Task: estimate the r2SCAN on HSE06 geometries result for a Pb_{Zr} center in monoclinic zirconia (space group #14) (q = +1, S = 1/2, approximately C1 symmetry).
Answer: net spin on all the O atoms 1.04 electrons, net spin on all the Pb atoms 0.00 electrons and net spin on all the Zr atoms -0.04 electrons

Task: estimate the HSE result for S on O's site next to interstitial O in alpha-quartz SiO2 (space group P3221) (charge -1, spin 1/2, about C1 symmetry) (remark: this charge is never the stable one).
Answer: net spin on all the O atoms 0.27 electrons, net spin on all the S atoms 0.74 electrons and net spin on all the Si atoms -0.01 electrons